First-principles data

ZnO (wurtzite), Na content 16.7% and B content 16.7% of cation sites, stress-free, single Zn32Na8B8O48 special quasirandom structure, lowest-barrier path found without constraints for polarization reversal in 48 formula units by LDA (remark: not checked against measurements) → switching barrier E_b 52.9 meV per formula unit
polar Pca2₁ phase of ZrO2 with 6.25 cat.% Lu and compensating vacancies on 1.56% of O sites, (001) epitaxial film, biaxial strain of 0%, alloy modelled by one Zr30Lu2O63 SQS, spatially uniform switching by oxygen transit through the metal planes, via Pbcm by PBEsol (remark: not checked against measurements) → switching barrier E_b 142.4 meV per formula unit, ΔE(reversed − initial), same dopant site occupancy 1.9 meV per formula unit, P_s = ΔP/2 along the c axis 66.2 μC cm⁻²
wurtzite GaN with Cr on 16.7% of the cation sites, stress-free, one quasi-random Ga40Cr8N48 cell, lowest unconstrained path found for polarization reversal in 48 formula units by r2SCAN (remark: not checked against measurements) → switching barrier E_b 113.8 meV per formula unit
polar orthorhombic (Pca21) HfO2 with Ca on 3.12% of the cation sites and Ta on 6.25% of the cation sites, stress-free, one quasi-random Hf29Ta2CaO64 cell, uniform polarization reversal through the tetragonal structure by PBEsol (remark: not checked against measurements) → switching barrier E_b 70.4 meV per formula unit, ΔE(reversed − initial), same dopant site occupancy -3.8 meV per formula unit, P_s = ΔP/2 along the c axis 54.4 μC cm⁻²
polar o-Hf0.5Zr0.5O2 with 12.5% of the cations replaced by Ti, film orientation (111), -2% biaxial strain, single quasi-random Hf14Zr14Ti4O64 supercell, lowest unconstrained path located for switching 32 formula units by r²SCAN+rVV10 (remark: not checked against measurements) → switching barrier E_b 19.8 meV per formula unit
polar Pca2₁ phase of ZrO2 with 6.25 cat.% Er and compensating vacancies on 1.56% of O sites, film orientation (111), +2% biaxial strain, single quasi-random Zr30Er2O63 supercell, lowest unconstrained path located for switching 32 formula units by r²SCAN+rVV10 (remark: not checked against measurements) → switching barrier E_b 11.7 meV per formula unit
wurtzite AlN with In on 12.5% of the cation sites and Y on 12.5% of the cation sites, stress-free, one quasi-random Al36In6Y6N48 cell, lowest unconstrained path found for polarization reversal in 48 formula units by r2SCAN (remark: not checked against measurements) → switching barrier E_b 72.6 meV per formula unit
Zr-doped wurtzite Al0.75Sc0.25N with Zr on 6.25% of cation sites and charge-compensating vacancies on 2.08% of cation sites, (0001)-oriented film at +1% epitaxial strain, biaxial, one Al32Sc12Zr3N48 special quasirandom structure, uniform switching through the hexagonal layered (h-BN-type) phase by r2SCAN (remark: not checked against measurements) → switching barrier E_b 159.7 meV per formula unit, ΔE(reversed − initial), same dopant site occupancy 8.8 meV per formula unit, P_s = ΔP/2 along the c axis 95.7 μC cm⁻²
polar orthorhombic (Pca21) Hf0.5Zr0.5O2 with N on 3.12% of the anion sites and compensating vacancies on 1.56% of the O sites, (111) film at 0% biaxial strain, one quasi-random Hf16Zr16O61N2 cell, uniform polarization reversal with the polar and spacer layers swapping roles by r²SCAN+rVV10 (remark: not checked against measurements) → switching barrier E_b 64.1 meV per formula unit, ΔE(reversed − initial), same dopant site occupancy 34.1 meV per formula unit, P_s = ΔP/2 along the c axis 51.3 μC cm⁻², out-of-plane spontaneous polarization 29.9 μC cm⁻²
Mn-doped wurtzite ZnO with Mn on 4.17% of cation sites, stress-free, single Zn46Mn2O48 special quasirandom structure, lowest-barrier path found without constraints for polarization reversal in 48 formula units by r²SCAN+rVV10 (remark: not checked against measurements) → switching barrier E_b 65.3 meV per formula unit
AlN (wurtzite), In content 12.5% and La content 12.5% of cation sites, unstressed, one Al36In6La6N48 SQS, uniform polarity inversion across the flat-layer hexagonal state by PBEsol (remark: not checked against measurements) → switching barrier E_b 265.7 meV per formula unit, ΔE(reversed − initial), same dopant site occupancy 5.7 meV per formula unit, P_s = ΔP/2 along the c axis 120.5 μC cm⁻²
Fe-doped wurtzite AlN with Fe on 4.17% of cation sites, stress-free, single Al46Fe2N48 special quasirandom structure, lowest-barrier path found without constraints for polarization reversal in 48 formula units by r²SCAN+rVV10 (remark: not checked against measurements) → switching barrier E_b 92.8 meV per formula unit